Simulation summary

SG4 gives the (100) face of stannite Cu2CdGeS4 (10.9 Å film) an ionization potential of 5.69 eV. OFR2 gives barium silver oxide (Ba2AgO4) (Fmmm) a density of states within about 0.4 eV of the Fermi level of 0.395 states/eV per atom. rev-vdW-DF2 predicts that a sheet of Hf2ZrTiSe8 (C2/m) (1 layer) has a theoretical band gap of 0.16 eV. DFT-HSE06 predicts that O at the N position (ON) (next to 3 Hf, 1 Sc and 2 Zr) in scandium hafnium zirconium nitride (ScHf2ZrN4) (P2/m) (1 in 16) has a substitution energy of -1.22 eV. HISS gives platinum palladium vanadium silicide (PtPdV6Si4) (Pm) a density of states within about 0.4 eV of the Fermi level of 0.365 states/eV per atom. DFT-PBEsol predicts that Sc4InN3 (P63/mmc) has a density of states within about 0.4 eV of the Fermi level of 0.265 states/eV per atom. DFT-PBEsol predicts that Heusler TiCo2Al (Fm-3m) has a lattice constant a of 5.762 Å. When TiCo2Al (Fm-3m) is measured, a = 5.848 Å (L2_1). r2SCAN+D3(BJ) predicts that KOsOBr4 (C2/m) has a density of states within about 0.2 eV of the Fermi level of 0.526 states/eV per atom, a spin polarisation near the Fermi level of -47.20 % and a largest spin moment on one atom of 0.363 μB. PET-OMat-S+D3(BJ) (machine-learned potential) gives Cs2HfCl5I (I4mm) a shear modulus (Hill average) of 5.92 GPa, a Young's modulus (Hill average) of 15.18 GPa, an elastic constant C11 of 20.55 GPa, an elastic constant C12 of 6.21 GPa, an elastic constant C13 of 9.18 GPa and an elastic constant C33 of 15.04 GPa. DFT-r2SCAN gives Mn at the Cr position (MnCr) in zirconium chromium silicide (Zr2Cr3Si) (P63/mmc) (1 in 18) a substitution energy of -0.33 eV. DFT-HSE06 gives Zn substituting for Al in MgLa2Al (P4/mmm) (1 in 8) (remark: doubtful: it includes the strain energy of another functional's geometry) a substitution energy of 0.16 eV. DFT-r2SCAN gives the (100) face of intermetallic MgSc2Au2 (P4/mbm) (7.6 Å film) a mean distance to the nearest neighbour of 2.754 Å, a distance between the film's outermost nuclei of 5.998 Å and a shortest distance between two atoms of 2.740 Å. DFT-r2SCAN predicts that the (10-10) face of intermetallic Ca2Pd (P-62m) (20.5 Å film) has a theoretical band gap of 0.00 eV. DFT (LDA) gives Li at the Ga position (LiGa) in 2H beta-GaSe (1 in 16) (remark: doubtful: it includes the strain energy of another functional's geometry) a substitution energy of 0.56 eV. EAM (force field) predicts that intermetallic Co3Pt2Ni4 (C2/m) has a shear modulus (Hill average) of 62.96 GPa, a Young's modulus (Hill average) of 170.9 GPa, a Poisson's ratio (Hill average) of 0.357, a longitudinal speed of sound in a polycrystal of 4.698 km/s, a transverse speed of sound in a polycrystal of 2.215 km/s and an elastic Debye temperature of 328.5 K. DFT-r2SCAN predicts that As at the Se position (AsSe) (next to 1 Mo and 2 Nb) in NbMo3S6Se2 (Pm) (1 in 4) has a density of states within about 0.4 eV of the Fermi level of 0.289 states/eV per atom. DFT-r2SCAN gives a neutral F interstitial (F_i) in silver titanium fluoride (Ag3TiF7) (R3m) (33-atom cell) a net spin moment of the cell of 1 μB and a largest spin moment on one atom of 0.227 μB. OFR2 predicts that the (0001) face of barium chromium nitride (Ba3CrN3) (P63/m) (13.5 Å film) has a work function of 2.25 eV. rMS-RPBEl gives the (100) face of magnesium boride (Mg2B) (C2/m) (10.8 Å film) a surface energy of 1.04 J/m². DFT-r2SCAN gives Mg4In2N (I41/amd) a density of states within about 0.4 eV of the Fermi level of 0.157 states/eV per atom. r2SCAN+SOC predicts that the (010) surface of Pd5Te (C2/m) (11.9 Å film) has a work function of 4.48 eV. DFT-r2SCAN gives Ag at the Ti position (AgTi) (site 1 of 3) in intermetallic Ti3TaAl8 (Amm2) (1 in 9) a lattice constant a of 8.021 Å, a lattice constant b of 3.917 Å, a lattice constant c of 12.08 Å, a mean distance from the doped site to its 12 nearest neighbours of 2.833 Å and a change in volume per atom of 0.476 %. DFT-r2SCAN predicts that the (100) face of intermetallic TiRh5Zn2 (I4/mmm) (7.8 Å film) has a surface energy of 2.24 J/m². DFT-HSE06 gives VCrCl4I2 (C2/m) (remark: not the ground state; doubtful: it includes the strain energy of another functional's geometry) an energy of mixing from VCl2I and CrCl2I in the Cmcm structure of -1.544 meV/atom. DFT-r2SCAN gives Ge at the Ga position (GeGa) in titanium gallium carbide (Ti10Ga6C) (P-31m) (1 in 18) a density of states within about 0.4 eV of the Fermi level of 0.835 states/eV per atom. DFT-HSE06 gives Zn at the Cu position (ZnCu) (next to 8 Cu and 4 Rh) in intermetallic Rh2Cu5 (P-1) (1 in 20) a substitution energy of -0.82 eV. DFT-r2SCAN gives intermetallic NbCoPtAl (F222) a net magnetic moment of 0.31 μB per atom. PET-MAD-S 1.6 (machine-learned potential) gives a neutral Ti-on-Pt antisite (site 2 of 2) in TiPt3Se8 (P-3m1) (36-atom cell, from the pure elements) (remark: doubtful: it includes the strain energy of another functional's geometry) a formation energy of -1.66 eV. MACE-MPA-0 (machine-learned potential) gives Cs at the K position (CsK) in potassium gallium hydride (KGaH) (C2/m) (1 in 24) a substitution energy of 0.23 eV. DFT-r2SCAN gives the neutral O interstitial (O_i) in intermetallic BaZnGa2Al (I-4m2) (25-atom cell) a largest shift of a host atom of 0.356 Å. r2SCAN+D3(BJ)-ATM+SOC predicts that the (100) face of scandium indium nitride (Sc3InN4) (Pmmn) (8.0 Å film) has a work function of 3.70 eV. DFT-r2SCAN gives In8AsP2Sb5 (Cm) a density of 5.421 g/cm³, a mean distance to the nearest neighbour of 2.681 Å, a lattice constant a of 14.88 Å, a lattice constant b of 4.483 Å, a lattice constant c of 15.53 Å and a β of the conventional cell of 100.1 °.